With a mean-field microkinetic model on optB88-vdW//rev-vdW-DF2 (worse than guessing on published processes), we obtain for iridium thermal ALD on the Ir(211) surface by alternating IrF₆ and B₂H₆ pulses (doses: 10 Pa for 2 s then 100 Pa for 10 s, with 5 s purges) (remark: this model missed its lab check; every site acts as a step edge in the model; saturation is unsure, as dense layers rebuild the surface; etching; that may be false, as this functional puts deposition too far uphill) a net number of Ir atoms deposited per unit area per cycle at 300 °C of -9300 atoms/nm² and a net number of Ir atoms deposited per unit area per cycle at 400 °C of -40000 atoms/nm².